DFT results

When an O atom (bonded to 4 In at 2.12 to 2.42 Å) in amorphous In2O3 (defect-free, quenched sample 6) is calculated with r2SCAN with semicore states (remark: such values missed their lab check; a learned potential made the glass), the ¹⁷O quadrupole coupling constant (C_Q) is 1.65 MHz.

We ran r2SCAN+rVV10 on Fe_5 adsorbed on TMS-functionalized α-cristobalite SiO₂(101) (2.4 O-TMS and 2.4 OH groups per nm²) (lowest-lying isomer found, unreacted with the support) (remark: this method missed its lab check; may include a change of the surface itself; an atom lies within the surface; rests on an intact structure that is metastable against reacting with the surface) and found that its excess energy per atom relative to the bulk metal is 2.39 eV, its mean adsorption energy per atom relative to free atoms (positive = exothermic) is 2.50 eV and its dissociation energy into adsorbed 3-atom and 2-atom clusters is 3.98 eV.

When a Mo substitutional on Ga in β-Ga₂O₃ (fourfold-coordinated Ga site, charge +1, 2 unpaired electrons, without scattering by free carriers, 1×10²⁰ defects per cm³, averaged over crystal directions) is calculated with r2SCAN + T-matrix and Boltzmann transport (remark: this method missed its lab check on dopants that give free carriers; the defect's scattering is probably a little low; leaves out scattering by the defect's spin or reorientation), the κ_lat at 300 K with the defect modeled as a pure force-constant perturbation is 13.4 W/m-K.

When the reaction SiO* → O* + Si* on Si-terminated Mo3Si(110) precovered with 17.7 Si per nm² (lateral cell area: 1.35 nm²) is calculated with harmonic transition-state theory on optB88-vdW//rev-vdW-DF2 (remark: the same calculation in rev-vdW-DF2 missed its lab check on clean surfaces' barriers; the surface itself rearranges; the barrier may be too high, as the path starts above the reactants' lowest state; the search may have missed a lower arrangement of the layer), the log10 of the forward rate constant in s⁻¹ at 200 °C is 2.8, the log10 of the forward rate constant in s⁻¹ at 300 °C is 4.6, the log10 of the forward rate constant in s⁻¹ at 400 °C is 5.8 and the 300 °C reverse rate constant per site at unit coverages, log10(k/s⁻¹) is 3.0.

When a C atom (in C9H9O3Ru; bonded to 2 H, C and Ru; C-C 1.43 Å, C-Ru 2.18 Å) of the adsorbed product of the step Ru(dmbd)(CO)3 → C9H9O3Ru* + H* (Ru(dmbd)(CO)3 dissociates at a C-H bond of one of the diene's methyls; dmbd = 2,3-dimethylbutadiene) on O-covered Pt(111) (0.25 ML, fcc sites, 2×2) (adsorbed at a surface density of 0.94 × 10¹⁴ per cm²) is calculated with RPBE ΔSCF on r2SCAN+rVV10 geometries (remark: not checked against measurements; the program warned about the relaxation's electronic state; the product may have lower forms), the core-level C 1s binding-energy shift (relative to C bonded to 2 H, C and Ru in gaseous Ru(dmbd)(CO)3, after adding the adsorbate-free surface's work function) is -0.38 eV.

We ran r²SCAN on Bi diffusing by the vacancy mechanism in CZr (space group Fm3̄m, #225) (substitutional on the Zr site, paired with a Zr vacancy, chemical potentials limited by the elemental phases or spontaneous vacancy formation, competing compounds neglected) (remark: this method missed its lab check; an upper bound; a lower path may be missing; diffusion in real samples may be far faster) and found that its Zr-rich activation energy for diffusion via equilibrium vacancies is 9.93 eV and its C-rich activation energy for diffusion via equilibrium vacancies is 8.78 eV.

When interstitial H in amorphous In-Sn-Zn oxide (In:Sn:Zn = 1:1:1) (mean over sites) is calculated with r²SCAN (remark: a learned potential made the glass; not checked against measurements), the lowest single-hop barrier, charge +1, proton hopping to another O is 0.67 eV.

We ran LAK on r2SCAN geometries on GaAlAs2 (P-4m2) with Cd on 6.25% of the Al sites (6.8×10²⁰ cm⁻³) (ordered alloy, periodic array of neutral dopants, at the undoped r2SCAN lattice, no spin-orbit coupling) (remark: the same calculation in HSE06 missed its lab check) and found that its shift of the absorption edge to higher energy is 0.086 eV, its hole optical mass is 0.534 m₀ and its unscreened plasma energy ħω_p is 1.33 eV.